Simulation summary

formula; space group; system; theory; d_min(N-Si) [Å]; displacement of N from the ideal lattice site [Å]
NiSi; Pnma; C-N pair (C off-centre on a vacant Ni site and N off-centre on a vacant Ni site), MnP type structure, 96-site supercell, 5.17 Å apart, on lattice sites 4.08 Å apart, sharing no host neighbours, C beside 4 Si and 1 Ni, N beside 3 Si and 1 Ni; r2SCAN meta-GGA; 1.80; 1.03